Computed values

We ran HISS on a neutral vacancy on the Ir sublattice (site 2 of 2) in TaWIr$_{6}$ (#123) (32-atom supercell) and found that its density of states within about 0.4 eV of the Fermi level is 0.260 states/eV per atom. We ran r2SCAN+D3(BJ) on Ba$_{4}$PtAg$_{2}$ (#2) and found that its density of states within about 0.4 eV of the Fermi level is 0.594 states/eV per atom. When Ta$_{2}$Mo$_{3}$ (#139) is calculated with DFT-HSE06, the density of states within about 0.4 eV of the Fermi level is 0.476 states/eV per atom. When a Na dopant on a Zr site (next to 12 Al and 4 Zr) in YZr$_{3}$Al$_{8}$ (#160) (site fraction 1/12) is calculated with DFT-HSE06, the density of states within about 0.4 eV of the Fermi level is 0.313 states/eV per atom. When a neutral vacancy on the Sc sublattice in Sc$_{3}$Zr$_{3}$FeBi$_{2}$ (#189) (27-atom supercell) is calculated with DFT-r2SCAN, the density of states within about 0.4 eV of the Fermi level is 0.936 states/eV per atom. When N substituting for O in Ti4Ni2O (Fd-3m) (1 in 4) is calculated with DFT-HSE06, the density of states within about 0.4 eV of the Fermi level is 0.393 states/eV per atom, the spin polarisation near the Fermi level is 26.90 %, the net spin moment of the cell is 12.57 μB and the largest spin moment on one atom is 0.576 μB. We ran DFT (LDA) on a neutral vacancy on the Zr sublattice (site 1 of 2) in Zr$_{2}$GaN (#160) (28-atom supercell) and found that its density of states within about 0.4 eV of the Fermi level is 0.421 states/eV per atom. We ran rVV10 on a Br dopant on a S site (site 7 of 8) in HfNbSn$_{2}$S$_{8}$ (#156) (site fraction 1/24) (remark: doubtful: the cells may differ in a second way, such as a distortion that only some of them made, so their differences needn't come from the stated change) and found that its density of states within about 0.4 eV of the Fermi level is 0.318 states/eV per atom. When a neutral Ni interstitial in ZrNiSi (#62) (24-atom supercell) is calculated with DFT-HSE06 (remark: doubtful: the average over energy may be far from the value at the Fermi level itself, and can even change the other way), the density of states within about 0.4 eV of the Fermi level is 0.302 states/eV per atom. When Sn2Si5C6Ge (P1) is calculated with DFT (LDA), the density of states within about 0.4 eV of the Fermi level is 0.090 states/eV per atom. We ran MS-B86bl on Nb$_{3}$S$_{4}$ (#176) and found that its density of states within about 0.4 eV of the Fermi level is 0.425 states/eV per atom. We ran DFT-HSE06 on a neutral Fe vacancy in La3Fe2Cu2Si4 (Immm) (33-atom cell) and found that its density of states within about 0.4 eV of the Fermi level is 0.502 states/eV per atom. When Co substituting for Ni in IrNi3Si4 (R3) (1 in 12) is calculated with N12, the density of states within about 0.4 eV of the Fermi level is 0.298 states/eV per atom. We ran DFT-HSE06 on a neutral interstitial C atom in YGa$_{6}$Al (#123) (64-atom supercell) and found that its density of states within about 0.4 eV of the Fermi level is 0.335 states/eV per atom. When a neutral Zr-on-La antisite in LaZrGe (#129) (24-atom supercell) is calculated with DFT-HSE06, the density of states within about 0.4 eV of the Fermi level is 0.833 states/eV per atom. We ran r2SCAN+SOC on a neutral Y-on-Te antisite in YAsTe (#129) (48-atom supercell) (remark: doubtful: the cells may differ in a second way, such as a distortion that only some of them made, so their differences needn't come from the stated change) and found that its density of states within about 0.4 eV of the Fermi level is 0.206 states/eV per atom. When an In dopant on a Mo site in Y$_{2}$Mo$_{2}$O$_{7}$ pyrochlore (site fraction 1/8) is calculated with DFT-PBEsol, the density of states within about 0.4 eV of the Fermi level is 0.296 states/eV per atom, the spin polarisation near the Fermi level is 87.89 %, the net spin moment of the cell is 13 μB and the largest spin moment on one atom is 1.232 μB. We ran r2SCAN+SOC on LaHfNbN$_{3}$ (#11) and found that its density of states within about 0.4 eV of the Fermi level is 0.312 states/eV per atom. We ran DFT-r2SCAN on a neutral Ga vacancy in CrCo2GaC (P4/mmm) (30-atom cell) and found that its density of states within about 0.4 eV of the Fermi level is 0.550 states/eV per atom, its spin polarisation near the Fermi level is -21.85 %, its net spin moment of the cell is 24.02 μB and its largest spin moment on one atom is 2.097 μB. When HfFeCoGa (#216) is calculated with SCAN+rVV10, the density of states within about 0.4 eV of the Fermi level is 0.279 states/eV per atom. We ran WC on Co2Hf3Si4 (C2/m) and found that its density of states within about 0.4 eV of the Fermi level is 0.565 states/eV per atom. We ran r2SCAN+SOC on Hf$_{3}$Rh$_{4}$In (#166) and found that its density of states within about 0.4 eV of the Fermi level is 0.650 states/eV per atom. We ran DFT-HSE06 on Ir2RhAl3 (P4/mmm) and found that its density of states within about 0.4 eV of the Fermi level is 0.191 states/eV per atom. We ran r2SCAN+SOC on Zr$_{4}$NiGe (#97) and found that its density of states within about 0.4 eV of the Fermi level is 1.049 states/eV per atom. When a neutral Mg-on-Zn antisite in MgLaZn$_{2}$In (#119) (25-atom supercell) is calculated with HSE12s, the density of states within about 0.4 eV of the Fermi level is 0.472 states/eV per atom. We ran r2SCAN-L on Ba2Ag4Zn3Ga (C222) and found that its density of states within about 0.4 eV of the Fermi level is 0.521 states/eV per atom. When Rb$_{2}$WClI$_{3}$Br$_{2}$ (#8) is calculated with mBEEF, the density of states within about 0.4 eV of the Fermi level is 0.855 states/eV per atom. When a Pt dopant on a Ni site (site 3 of 3) in Fe$_{4}$RhNi$_{3}$ (#51) (site fraction 1/12) is calculated with rMS-RPBEl, the density of states within about 0.4 eV of the Fermi level is 0.842 states/eV per atom, the spin polarisation near the Fermi level is -36.16 %, the net spin moment of the cell is 54 μB and the largest spin moment on one atom is 2.890 μB. When ZrIn$_{3}$ (#139) is calculated with HISS, the density of states within about 0.4 eV of the Fermi level is 0.288 states/eV per atom. We ran DFT-r2SCAN on Co8Ni (I4/mmm) and found that its density of states within about 0.4 eV of the Fermi level is 0.824 states/eV per atom, its spin polarisation near the Fermi level is -67.23 % and its largest spin moment on one atom is 1.953 μB. When Nb substituting for Ta in Ta2Pd3 (I4/mmm) (1 in 10) is calculated with DFT-PBEsol, the density of states within about 0.4 eV of the Fermi level is 0.682 states/eV per atom. We ran rev-vdW-DF2 on a Ga dopant on an In site (11-fold site) in Sc$_{3}$Ni$_{2}$In$_{4}$ (#174) (site fraction 1/12) and found that its density of states within about 0.4 eV of the Fermi level is 0.441 states/eV per atom.